compound	system	method	remark	result
α-cristobalite SiO2(101) with 4.9 single silanols per nm²	reaction O-H* + Ru(PhEt)(Et-chd) → O-Ru(PhEt)(Et-chd·H)* (Ru(PhEt)(Et-chd) = (1-ethyl-1,4-cyclohexadiene)(ethylbenzene)ruthenium), 1.63 nm² cell	r2SCAN+rVV10	not checked against measurements	reaction energy before product desorption, relative to the separated reactants -0.63 eV
clean copper (111) surface	reaction Mo(C6H6)2 → C12H11Mo* + H* (by C-H scission), slab cell with a surface area of 0.88 nm²	r2SCAN+rVV10	not checked against measurements; a structure isn't fully relaxed	ΔE, separated reactants → adsorbed products, annealed surface -1.44 eV
OH-terminated amorphous HfO₂ (6.7 OH nm⁻²)	reaction Si2H6 → SiH2(SiH3)* + H*, slab cell with a surface area of 1.19 nm²	HSE06-D3(BJ)//r2SCAN+rVV10	not checked against measurements; one patch of a glass that a learned potential made; other bonds change too	ΔE, separated reactants → adsorbed products, annealed surface -0.22 eV
bare TiN(100) slab	reaction Mo(CO)6 → Mo(CO)5* + CO* at a full inhibitor layer of CF3COOH (bound by CF3COOH → C2O2F3* + ½ H2; 5.6 per nm²), less one molecule per cell,, slab cell with a surface area of 1.78 nm²	r2SCAN+rVV10	not checked against measurements	reaction energy before product desorption, relative to the separated reactants 0.07 eV
clean molybdenum (110) surface	reaction MoF6 → MoF4* + F* + F* at a full inhibitor layer of acetic acid (bound by AcOH → C2H3O* + O* + ½ H2; 3.9 per nm²), less one molecule per cell,, slab cell with a surface area of 1.54 nm²	optB88-vdW//r2SCAN+rVV10	not checked against measurements; other bonds change too	reaction energy before product desorption, relative to the separated reactants -1.91 eV
bare Ru(0001)	reaction Hf(NMe2)4 → C8H23HfN4* + H* (by C-H scission; Hf(NMe2)4 = tetrakis(dimethylamido)hafnium) at a full inhibitor layer of diethyl disulfide (bound by Et2S2 → 2 C2H5S*; 2.5 per nm²), less one molecule per cell,, 1.57 nm² cell	r2SCAN+rVV10	not checked against measurements; no path to this product was searched	reaction energy before product desorption, relative to the separated reactants -1.89 eV
hydroxylated wurtzite ZnO(0001) (5.6 bridging OH/nm²)	reaction O-H* + Ru(EtCp)2 → O-Ru(EtCp)* + EtCpH (Ru(EtCp)2 = bis(ethylcyclopentadienyl)ruthenium), slab cell with a surface area of 1.08 nm²	rev-vdW-DF2//r2SCAN+rVV10	not checked against measurements; the polar slab has an unscreened field	reaction energy before product desorption, relative to the separated reactants 0.49 eV; E(separated products) − E(separated reactants) 1.38 eV; by-product desorption energy 0.89 eV
amorphous Si3N4 with 4.3 NH2 and 4.3 NH per nm²	reaction N-H* + Cu(dmap)2 → N-Cu(dmap)* + Hdmap (Cu(dmap)2 = bis(1-dimethylamino-2-propoxo)copper), 2.33 nm² cell	r2SCAN+rVV10	not checked against measurements; its edge-sharing tetrahedra may be unusually reactive; one patch of a glass that a learned potential made; the slab has a lower form	reaction energy before product desorption, relative to the separated reactants -0.83 eV; E(separated products) − E(separated reactants) 0.23 eV; by-product desorption energy 1.06 eV
clean tungsten (110) surface	reaction AlMe2(OiPr) → AlMe(OiPr)* + Me* (AlMe2(OiPr) = isopropoxodimethylaluminium) at a full inhibitor layer of aniline (bound by aniline → C6H6N* + ½ H2; 2.7 per nm²), slab cell with a surface area of 1.48 nm²	optB88-vdW//r2SCAN+rVV10	not checked against measurements; the inhibitors move aside, over an unknown barrier	reaction energy before product desorption, relative to the separated reactants -0.30 eV
2×1 reconstruction of Si(100) with one OH and one H coadsorbed on each dimer and OH at the same end of every dimer in a row	reaction Si-H* + MoCl5 → Si-Cl* + MoHCl4, slab cell with a surface area of 1.18 nm²	optB88-vdW//r2SCAN+rVV10	not checked against measurements	reaction energy before product desorption, relative to the separated reactants -0.81 eV; E(separated products) − E(separated reactants) -0.16 eV; by-product desorption energy 0.66 eV